First-principles data

compound  space group  functional  result
F₆Na₂NiZn  P2₁/c, #14  r2SCAN+U  field gradient Vzz (Na) -0.63 ×10²¹ V/m²; field gradient's asymmetry (Na) 0.48; quadrupole coupling size (Na) 1.58 MHz; highest NQR line (Na) 0.818 MHz; field gradient Vzz (Zn) -0.42 ×10²¹ V/m²; field gradient's asymmetry (Zn) 0.84
Co₂Hf₃Ru  P4/mmm, #123  DFT (r2SCAN)  field gradient Vzz (Co) -0.10 ×10²¹ V/m²; field gradient's asymmetry (Co) 0.00; quadrupole coupling size (Co) 1.03 MHz; highest NQR line (Co) 0.220 MHz
AsCa₄I₅  C2/m, #12  r2SCAN+rVV10  field gradient Vzz (As) -0.77 ×10²¹ V/m²; field gradient's asymmetry (As) 0.80; quadrupole coupling size (As) 5.80 MHz; highest NQR line (As) 3.19 MHz
AsBa₅Si₂  I4/mcm, #140  DFT (r2SCAN)  field gradient Vzz (Si) 3.02 ×10²¹ V/m²; field gradient's asymmetry (Si) 0.23; field gradient Vzz (As) 4.79 ×10²¹ V/m²; field gradient's asymmetry (As) 0.00; quadrupole coupling size (As) 36.0 MHz; highest NQR line (As) 18.0 MHz
Cs₂F₁₂Sc₃Tl  R3̄m, #166  DFT (r2SCAN)  field gradient Vzz (Cs) -3.76 ×10²¹ V/m²; field gradient's asymmetry (Cs) 0.00; quadrupole coupling size (Cs) 0.312 MHz; highest NQR line (Cs) 0.067 MHz; field gradient Vzz (Tl) 7.45 ×10²¹ V/m²; field gradient's asymmetry (Tl) 0.00
LaMn2Al10  Cmcm  DFT (r2SCAN)  field gradient Vzz (La) 2.12 ×10²¹ V/m²; field gradient's asymmetry (La) 0.84; quadrupole coupling size (La) 10.5 MHz; highest NQR line (La) 2.09 MHz; field gradient Vzz (Mn) -1.01 ×10²¹ V/m²; field gradient's asymmetry (Mn) 0.88
CuIrTe₄  C2/m, #12  r2SCAN+rVV10  field gradient Vzz (Cu) -3.75 ×10²¹ V/m²; field gradient's asymmetry (Cu) 0.07; quadrupole coupling size (Cu) 20.0 MHz; highest NQR line (Cu) 9.99 MHz
Ag₂BiSe₄Y  P2/m, #10  DFT (r2SCAN)  field gradient Vzz (Y) 1.21 ×10²¹ V/m²; field gradient's asymmetry (Y) 0.81; field gradient Vzz (Bi) 2.85 ×10²¹ V/m²; field gradient's asymmetry (Bi) 0.79; quadrupole coupling size (Bi) 29.1 MHz; highest NQR line (Bi) 4.59 MHz
H₄I₃P₂  C2/c, #15  r2SCAN+rVV10  field gradient Vzz (P) 10.9 ×10²¹ V/m²; field gradient's asymmetry (P) 0.73
CrFe₂MnN  P4/mmm, #123  DFT (r2SCAN)  field gradient Vzz (Cr) -6.95 ×10²¹ V/m²; field gradient's asymmetry (Cr) 0.00; quadrupole coupling size (Cr) 25.2 MHz; highest NQR line (Cr) 12.6 MHz; field gradient Vzz (Mn) -2.57 ×10²¹ V/m²; field gradient's asymmetry (Mn) 0.00
Co₄Ir₃Ni  C2/m, #12  DFT (r2SCAN)  field gradient Vzz (Ni) 1.51 ×10²¹ V/m²; field gradient's asymmetry (Ni) 0.74; quadrupole coupling size (Ni) 5.93 MHz; highest NQR line (Ni) 3.23 MHz
AuBr₂Rb  R3̄m, #166  r2SCAN+rVV10  field gradient Vzz (Rb) 3.03 ×10²¹ V/m²; field gradient's asymmetry (Rb) 0.00; quadrupole coupling size (Rb) 9.78 MHz; highest NQR line (Rb) 4.89 MHz; field gradient Vzz (Br) 35.1 ×10²¹ V/m²; field gradient's asymmetry (Br) 0.00
V2CTe2  P-3m1  r2SCAN+rVV10  field gradient Vzz (V) 0.59 ×10²¹ V/m²; field gradient's asymmetry (V) 0.00; quadrupole coupling size (V) 0.739 MHz; highest NQR line (V) 0.158 MHz; field gradient Vzz (C) 0.28 ×10²¹ V/m²; field gradient's asymmetry (C) 0.00
Sr5Bi3Br  P63/mcm  r2SCAN+rVV10  field gradient Vzz (Bi) -18.5 ×10²¹ V/m²; field gradient's asymmetry (Bi) 0.25; quadrupole coupling size (Bi) 189 MHz; highest NQR line (Bi) 31.3 MHz; field gradient Vzz (Br) 1.91 ×10²¹ V/m²; field gradient's asymmetry (Br) 0.00
Sn₂ZnZr₆  P6̄2m, #189  DFT (r2SCAN)  field gradient Vzz (Zn) -1.79 ×10²¹ V/m²; field gradient's asymmetry (Zn) 0.00; quadrupole coupling size (Zn) 5.29 MHz; highest NQR line (Zn) 1.59 MHz; field gradient Vzz (Sn) 10.3 ×10²¹ V/m²; field gradient's asymmetry (Sn) 0.00
CsH₄LiN₂  P6₂22, #180  DFT (r2SCAN)  field gradient Vzz (H) 3.91 ×10²¹ V/m²; field gradient's asymmetry (H) 0.12; quadrupole coupling size (H) 0.270 MHz; highest NQR line (H) 0.211 MHz
AgAu₂MgZn₂  P3̄m1, #164  DFT (r2SCAN)  field gradient Vzz (Mg) -0.60 ×10²¹ V/m²; field gradient's asymmetry (Mg) 0.00; quadrupole coupling size (Mg) 2.89 MHz; highest NQR line (Mg) 0.867 MHz; field gradient Vzz (Ag) 1.50 ×10²¹ V/m²; field gradient's asymmetry (Ag) 0.00
Cl₅Cs₂Fe  P2₁/c, #14  r2SCAN+U+rVV10  field gradient Vzz (Fe) -1.02 ×10²¹ V/m²; field gradient's asymmetry (Fe) 0.51
atacamite ClCu₂H₃O₃  -  r2SCAN+U  field gradient Vzz (Cl) 2.46 ×10²¹ V/m²; field gradient's asymmetry (Cl) 0.62; quadrupole coupling size (Cl) 4.87 MHz; highest NQR line (Cl) 2.58 MHz
Tl3CeY2Se6  C2/m  r2SCAN+rVV10  field gradient Vzz (Y) 0.81 ×10²¹ V/m²; field gradient's asymmetry (Y) 0.29
AlBCsHO₉P₂  P2₁/c, #14  DFT (r2SCAN)  field gradient Vzz (Cs) 6.27 ×10²¹ V/m²; field gradient's asymmetry (Cs) 0.62; quadrupole coupling size (Cs) 0.520 MHz; highest NQR line (Cs) 0.107 MHz; field gradient Vzz (Al) 0.66 ×10²¹ V/m²; field gradient's asymmetry (Al) 0.72
As₄Cu₃La₂Ni  P4̄m2, #115  DFT (r2SCAN)  field gradient Vzz (La) -1.01 ×10²¹ V/m²; field gradient's asymmetry (La) 0.46; quadrupole coupling size (La) 5.03 MHz; highest NQR line (La) 1.05 MHz; field gradient Vzz (Ni) 0.66 ×10²¹ V/m²; field gradient's asymmetry (Ni) 0.00
AgMg₄  R3̄m, #166  DFT (r2SCAN)  field gradient Vzz (Ag) 0.93 ×10²¹ V/m²; field gradient's asymmetry (Ag) 0.00
sillenite-type Bi₁₂O₂₀Si  -  DFT (r2SCAN)  field gradient Vzz (Bi) -63.2 ×10²¹ V/m²; field gradient's asymmetry (Bi) 0.18; quadrupole coupling size (Bi) 645 MHz; highest NQR line (Bi) 107 MHz; field gradient Vzz (Si) 0.00 ×10²¹ V/m²
Ag₂In₂Sr  C2/m, #12  DFT (r2SCAN)  field gradient Vzz (Sr) -2.11 ×10²¹ V/m²; field gradient's asymmetry (Sr) 0.12; quadrupole coupling size (Sr) 15.5 MHz; highest NQR line (Sr) 2.59 MHz; field gradient Vzz (Ag) 6.78 ×10²¹ V/m²; field gradient's asymmetry (Ag) 0.58
Ni₂SbY₂  P4/mbm, #127  DFT (r2SCAN)  field gradient Vzz (Y) 5.41 ×10²¹ V/m²; field gradient's asymmetry (Y) 0.32; field gradient Vzz (Ni) 6.64 ×10²¹ V/m²; field gradient's asymmetry (Ni) 0.13; quadrupole coupling size (Ni) 26.0 MHz; highest NQR line (Ni) 13.0 MHz
BiPd₁₂Sn₃  P4/mmm, #123  DFT (r2SCAN)  field gradient Vzz (Bi) 8.84 ×10²¹ V/m²; field gradient's asymmetry (Bi) 0.00; quadrupole coupling size (Bi) 90.2 MHz; highest NQR line (Bi) 15.0 MHz
Li₂Si  R3̄m, #166  DFT (r2SCAN)  field gradient Vzz (Si) -2.72 ×10²¹ V/m²; field gradient's asymmetry (Si) 0.00
Rb2CaVCl6  Fm-3m  r2SCAN+U+rVV10  field gradient Vzz (Rb) 0.00 ×10²¹ V/m²; field gradient Vzz (Ca) 0.00 ×10²¹ V/m²; field gradient Vzz (V) 0.006 ×10²¹ V/m²; field gradient's asymmetry (V) 0.00; quadrupole coupling size (V) 0.0078 MHz; highest NQR line (V) 0.0017 MHz
AuBr₆CuRb₂  I4/mmm, #139  r2SCAN+rVV10  field gradient Vzz (Rb) 0.35 ×10²¹ V/m²; field gradient's asymmetry (Rb) 0.00; quadrupole coupling size (Rb) 1.12 MHz; highest NQR line (Rb) 0.559 MHz; field gradient Vzz (Cu) -4.79 ×10²¹ V/m²; field gradient's asymmetry (Cu) 0.00
BiC₂SY₄  P6̄m2, #187  DFT (r2SCAN)  field gradient Vzz (S) 1.64 ×10²¹ V/m²; field gradient's asymmetry (S) 0.00; quadrupole coupling size (S) 2.75 MHz; highest NQR line (S) 1.37 MHz
Ca₁₉In₈N₇  Fm3̄m, #225  DFT (r2SCAN)  field gradient Vzz (In) 3.35 ×10²¹ V/m²; field gradient's asymmetry (In) 0.00; quadrupole coupling size (In) 62.5 MHz; highest NQR line (In) 10.4 MHz